1. Rh (space group Fm-3m, cubic), cleavage fracture on a (111) plane decorated with Hf_Rh substitutional defects, Hf coverage 4.0 atoms nm⁻² or 1 per 4 primitive 1×1 cells, no net cell charge, cleavage through a 2.19 Å interlayer gap: RPBE on rescaled r2SCAN geometries (remark: the same calculation in r2SCAN missed its lab check; may be of another magnetic state) change in relaxed cleavage energy per hafnium atom (energy of segregation from the crystal to the cleaved surface, negative means embrittlement) 0.14 eV, relative change in relaxed W_sep vs. the pure crystal 2.4 %
2. Mo (space group Im-3m, cubic), cleavage fracture on a (100) plane decorated with Hf_Mo substitutional defects, Hf coverage 2.52 atoms nm⁻² or 1 per 4 primitive 1×1 cells, no net cell charge, cleavage through a 1.58 Å interlayer gap: PBEsol on rescaled r2SCAN geometries (remark: the same calculation in r2SCAN missed its lab check; may be of another magnetic state) change in relaxed cleavage energy per hafnium atom (energy of segregation from the crystal to the cleaved surface, negative means embrittlement) -0.76 eV, relative change in relaxed W_sep vs. the pure crystal -4.4 %